Simulation summary

* OH-terminated α-cristobalite SiO2(101) with 4.9 single Si-OH groups per nm², band of the symmetric Al-C stretch of CH3 bonded to Al (the lower in wavenumber of 2 such; one mode per cell) at the reacting site after the step O-SiMe3* + Al2Me6 → O-Al2Me5* + SiMe4 (earlier: SiMe3(NMe2) binds at O-H and loses NMe2 as HNMe2), 1.6 nm² surface cell: r2SCAN+rVV10 (remark: not checked against measurements; the product may have lower forms; less sure, as it couples to atoms that were held) infrared band strength per cell for out-of-plane polarisation 1.6 km/mol
* Si(100)-(2×1) with the dangling bond of each dimer atom saturated by H, band of the rock of CH3 bonded to C (mixed with the skeletal bend at C bonded to two C and O; 8 modes per cell) at the reacting site after the step Si-H* + Ir(acac)3 → Si-Ir(acac)2* + Hacac, 1.2 nm² surface cell: rev-vdW-DF2 (remark: not checked against measurements; the product may have lower forms) infrared band strength per cell for out-of-plane polarisation 8.8 km/mol
* amorphous InGaZnO4 with 6.9 OH per nm², band of the bend of OH bonded to Ga and In (the higher in wavenumber of 2 such; one mode per cell) at the reacting site before the step O-H* + O-MoO2Cl* → (O)2MoO2* + HCl (earlier: MoO2Cl2 binds at O-H and loses Cl as HCl), 1.2 nm² cell: rev-vdW-DF2 (remark: not checked against measurements; one small patch, and a learned potential made the glass) infrared band strength per cell for out-of-plane polarisation 0.4 km/mol